With r2SCAN + harmonic transition-state theory, we obtain for a Si dangling bond (backed by two Si and one O) near the interface of HfSiO4 on Si(001) (0.6 Å into the Si from interface 2, the lower (001) face of Si against HfSiO4, total charge 0, reaction: Si-H + H2O → Si-OH + H2) (remark: one path at one site in one model; only H's modes are counted; no tunnelling; not checked against measurements) a k_f,H/k_f,D at 125 °C of 3.6, a k_f,H/k_f,D at 400 °C of 2.0, a H/D KIE for the reverse step at 125 °C of 1.8 and a H/D KIE for the reverse step at 400 °C of 1.6. With r2SCAN + harmonic transition-state theory, we obtain for a Si dangling bond (backed by two O and one Si) near the interface of SiO2 on Si0.75Ge0.25(110) strained to Si (1.4 Å into the amorphous SiO2 from interface 1, total charge -1, reaction: Si-H → H in one of that atom's back bonds) (remark: one path at one site in one model; the bonds that change differ from those named; an end point may not be fully relaxed; the reactants have a lower arrangement; only H's modes are counted; no tunnelling; the same calculation in HSE06 missed its lab check) a k_f,H/k_f,D at 125 °C of 1.9 and a k_f,H/k_f,D at 400 °C of 1.6. Calculations on a Si dangling bond (backed by two Si and one Ge, a model of the Pb1 centre) near the interface of SiO₂ on fully strained Si₀.₅Ge₀.₅(001) (a_∥ = a_Si) (1.0 Å into the Si0.5Ge0.5 from interface 1, total charge -1, reaction: Si-H + H in a bond of the channel → bare Si + H2) with r2SCAN + harmonic transition-state theory (remark: one path at one site in one model; the bonds that change differ from those named; only H's modes are counted; no tunnelling; the same calculation in HSE06 missed its lab check) yield a k_f,H/k_f,D at 125 °C of 3.5 and a k_f,H/k_f,D at 400 °C of 2.2. Calculations on regular In–O bond, near-interface, Al₂O₃ on In₀.₅Ga₀.₅As(001) with cation termination (0.5 Å into the amorphous Al2O3 from interface 1, the upper cation-terminated (001) face of In0.5Ga0.5As against Al2O3, total charge 0, reaction: In-O + H2O → In-OH + H-O) with r2SCAN + harmonic transition-state theory (remark: one path at one site in one model; only H's modes are counted, with one too many at the saddle; no tunnelling; not checked against measurements) yield a k_f,H/k_f,D at 125 °C of 1.0 and a k_f,H/k_f,D at 400 °C of 1.0. Calculations on a dangling bond on an N atom bonded to two Si, near Si₃N₄/polar-GaN interfaces (2.7 Å into the amorphous Si3N4 from interface 1, the Ga face, (0001), of GaN against Si3N4, total charge 0, reaction: N-H + H′2 → N-H′ + HH′) with r2SCAN + harmonic transition-state theory (remark: one path at one site in one model; only one step of a longer route, starting from an intermediate; only H's modes are counted; no tunnelling; not checked against measurements) yield a k_f,H/k_f,D at 125 °C of 2.3, a k_f,H/k_f,D at 400 °C of 2.1, a H/D KIE for the reverse step at 125 °C of 2.3 and a H/D KIE for the reverse step at 400 °C of 2.1. Calculations on a dangling bond on an In atom bonded to two P and one O, close to the interface of In-terminated InP(001) with Al₂O₃ (0.4 Å into the InP from interface 2, the lower cation-terminated (001) face of InP against Al2O3, total charge 0, reaction: In-H + H′2 → In-H′ + HH′) with r2SCAN + harmonic transition-state theory (remark: one path at one site in one model; only H's modes are counted; no tunnelling; not checked against measurements) yield a k_f,H/k_f,D at 125 °C of 2.1 and a k_f,H/k_f,D at 400 °C of 2.0. With r2SCAN + harmonic transition-state theory, we obtain for a near-interface Si dangling bond with three N back-bonds at Si₃N₄ on both polar faces of Al₀.₂₅Ga₀.₇₅N (5.1 Å into the amorphous Si3N4 from interface 2, the N face, (000-1), of Al0.25Ga0.75N against Si3N4, total charge 0, reaction: among the atoms of Si-H + NH3, a step that breaks Si-H, Si-H and N-H and forms Si-H, Si-H and H-N) (remark: one path at one site in one model; a more direct path may be much lower; only H's modes are counted, with one too many at the saddle; no tunnelling; not checked against measurements) a k_f,H/k_f,D at 125 °C of 1.7, a k_f,H/k_f,D at 400 °C of 1.2, a H/D KIE for the reverse step at 125 °C of 1.7 and a H/D KIE for the reverse step at 400 °C of 1.2. With r2SCAN + harmonic transition-state theory, we obtain for a regular Si-O bond near the interface of SiO2 on Si(001) (0.7 Å into the amorphous SiO2 from interface 1, total charge 0, reaction: among the atoms of Si-O + HF, a step that breaks F-H and forms Si-F and O-H) (remark: one path at one site in one model; a more direct path may be much lower; the reactants have a lower arrangement; only H's modes are counted; no tunnelling; not checked against measurements) a k_f,H/k_f,D at 125 °C of 2.9 and a k_f,H/k_f,D at 400 °C of 2.1. Calculations on an N vacancy near the interface of Al₀.₂₅Ga₀.₇₅N strained in-plane to the GaN(0001) lattice (1.6 Å into the GaN from interface 1, the Ga face, (0001), of GaN against Al0.25Ga0.75N, total charge +2, reaction: H in the N vacancy → the vacancy + H on a nearby anion) with r2SCAN + harmonic transition-state theory (remark: one path at one site in one model; only H's modes are counted; no tunnelling; not checked against measurements) yield a k_f,H/k_f,D at 125 °C of 1.1, a k_f,H/k_f,D at 400 °C of 1.3, a H/D KIE for the reverse step at 125 °C of 4.0 and a H/D KIE for the reverse step at 400 °C of 2.4.